Calculations on Ag₅Au₃ (Pmm2) with PBEsol yield a density of states within about 0.4 eV of the Fermi level of 0.286 states/eV per atom. With PBEsol, we obtain for titanium replacing zirconium (TiZr) in ScZrPd₆ (P4/mmm) (1 of 4 replaced) (remark: doubtful) a density of states within about 0.4 eV of the Fermi level of 0.397 states/eV per atom. Calculations on a neutral tin self-interstitial (Snᵢ) in Ba₂LaPd₄Sn₃ (P4̄m2) (supercell size: 30 atoms) with HSE03 yield a density of states within about 0.4 eV of the Fermi level of 0.483 states/eV per atom. Calculations on hafnium replacing titanium (HfTi) in Ti₂RuAu (P4/mmm) (1 of 16 replaced) with HISS yield a density of states within about 0.4 eV of the Fermi level of 0.496 states/eV per atom. Calculations on Co substituting for Rh in C15 LaRh2 (Fd-3m) (1 in 16) with OFR2 yield a density of states within about 0.4 eV of the Fermi level of 0.809 states/eV per atom. With HSE06, we obtain for manganese replacing hafnium (MnHf) (14-fold site) in Hf₃GaC (Cmcm) (Mn doping level: 5.56%) a density of states within about 0.4 eV of the Fermi level of 0.402 states/eV per atom, a spin polarisation near the Fermi level of 1.50 %, a net spin moment of the cell of 3.12 μB and a largest spin moment on one atom of 3.698 μB. Calculations on nickel replacing platinum (NiPt) in BaMgPt₂In (I4̄m2) (Ni doping level: 25%) with r2SCAN yield a density of states within about 0.4 eV of the Fermi level of 0.504 states/eV per atom. With r²SCAN+D3(BJ)-ATM+SOC, we obtain for ordered TaW₀.₅Mo₂.₅ (Fmmm) a density of states within about 0.4 eV of the Fermi level of 0.459 states/eV per atom. With r²SCAN+rVV10, we obtain for NbNiAs (Pnma) a density of states within about 0.4 eV of the Fermi level of 0.364 states/eV per atom. Calculations on titanium replacing scandium (TiSc) (site 1 of 3) in Sc₃Zr (C2/m) (1 of 24 replaced) with HSE03+SOC yield a density of states within about 0.4 eV of the Fermi level of 1.290 states/eV per atom. With r2SCAN, we obtain for copper replacing nickel (CuNi) (next to 4 Mo and 8 Pt) in MoPt₄Ni₃ (C2/m) (1 of 12 replaced) a density of states within about 0.4 eV of the Fermi level of 0.992 states/eV per atom, a spin polarisation near the Fermi level of -26.82 %, a net spin moment of the cell of 12.95 μB and a largest spin moment on one atom of 1.031 μB. Calculations on Ag₄Sn₃Se₈ (R3̄m) with OFR2 yield a density of states within about 0.4 eV of the Fermi level of 0.286 states/eV per atom. Calculations on Mn substituting for V in CaVB4 (P6/mmm) (1 in 4) with optB88-vdW (remark: doubtful: the average over energy may be far from the value at the Fermi level itself, and can even change the other way) yield a density of states within about 0.4 eV of the Fermi level of 0.386 states/eV per atom. With optPBE-vdW, we obtain for Ba₂AlTe₄ (P2₁/m) (remark: doubtful) a density of states within about 0.4 eV of the Fermi level of 0.044 states/eV per atom. With r²SCAN+D3(BJ), we obtain for carbon replacing nitrogen (CN) in YZr₄N₄ (I4/m) (1 of 16 replaced) a density of states within about 0.4 eV of the Fermi level of 0.322 states/eV per atom. With TM, we obtain for neutral antisite scandium on the zinc sublattice (ScZn) (next to 8 Sc, 3 Si and 3 Zn) in Sc₄Zn₃Si (R3̄m) (supercell size: 32 atoms) a density of states within about 0.4 eV of the Fermi level of 0.804 states/eV per atom. With PBEsol, we obtain for Pb substituting for Al in Hf2ZrAl (P4/mmm) (1 in 8) a density of states within about 0.4 eV of the Fermi level of 0.835 states/eV per atom. Calculations on a neutral platinum vacancy (VPt) (site 3 of 5) in HfMn₃Pt₁₂ (P4/mmm) (supercell size: 32 atoms) with r2SCAN yield a density of states within about 0.4 eV of the Fermi level of 0.660 states/eV per atom, a spin polarisation near the Fermi level of 14.06 %, a net spin moment of the cell of 27.31 μB and a largest spin moment on one atom of 4.208 μB. With HISS, we obtain for a neutral aluminum vacancy (VAl) (next to 4 Al, 2 Mo, 6 Ni and 2 Ti) in TiMoNi₂Al₄ (Pmm2) (supercell size: 32 atoms) a density of states within about 0.4 eV of the Fermi level of 0.392 states/eV per atom. Calculations on neutral antisite tellurium on the phosphorus sublattice (TeP) in UPTe (I4/mmm) (supercell size: 30 atoms) with r2SCAN yield a density of states within about 0.4 eV of the Fermi level of 0.786 states/eV per atom, a spin polarisation near the Fermi level of 67.61 %, a net spin moment of the cell of 20.33 μB and a largest spin moment on one atom of 2.124 μB. Calculations on a neutral germanium vacancy (VGe) (site 2 of 7) in SnGe₁₁ (Pmm2) (supercell size: 24 atoms) with PBEsol yield a density of states within about 0.4 eV of the Fermi level of 0.220 states/eV per atom. Calculations on U₂FeS₅ (C2/c) with PBEsol yield a density of states within about 0.4 eV of the Fermi level of 1.396 states/eV per atom, a spin polarisation near the Fermi level of 63.93 % and a largest spin moment on one atom of 1.447 μB. With LAK, we obtain for NbW₃Se₈ (Pmm2) a density of states within about 0.4 eV of the Fermi level of 0.247 states/eV per atom. Calculations on silver replacing rhodium (AgRh) in TaRhSi (Pnma) (Ag doping level: 25%) with LDA yield a density of states within about 0.4 eV of the Fermi level of 0.462 states/eV per atom. Calculations on LaMnGe (P4/nmm) with HSE06 (remark: doubtful: the result may owe much to the strain of another method's geometry) yield a density of states within about 0.4 eV of the Fermi level of 0.452 states/eV per atom and a spin polarisation near the Fermi level of -43.29 %. With HSEsol, we obtain for a neutral iridium vacancy (VIr) in Mg₃IrCu₂ (P3̄m1) (supercell size: 48 atoms) a density of states within about 0.4 eV of the Fermi level of 0.262 states/eV per atom. Calculations on Ta₄MoS₃Se₇ (Cm) with rVV10 yield a density of states within about 0.4 eV of the Fermi level of 0.571 states/eV per atom. With rev-vdW-DF2, we obtain for In substituting for Al (3-fold site) in IrAl3 (P63/mmc) (1.85% In) (remark: doubtful: the cells may differ in a second way, such as a distortion that only some of them made, so their differences needn't come from the stated change) a density of states within about 0.4 eV of the Fermi level of 0.204 states/eV per atom. Calculations on a neutral La vacancy in cubic Laves phase LaAl2 (Fd-3m) (24-atom cell) with BEEF-vdW yield a density of states within about 0.4 eV of the Fermi level of 0.578 states/eV per atom. With MS-B86bl, we obtain for niobium replacing tungsten (NbW) in Hf₂W₂C₃Si (P6₃/mmc) (Nb doping level: 8.33%) a density of states within about 0.4 eV of the Fermi level of 0.342 states/eV per atom. Calculations on Si5C (Cmc21) with GFN1-xTB (tight binding) yield a density of states within about 0.4 eV of the Fermi level of 0.174 states/eV per atom. Calculations on TiSn2PtS8 (P2/m) with HSE06+D3(BJ) yield a density of states within about 0.4 eV of the Fermi level of 0.046 states/eV per atom.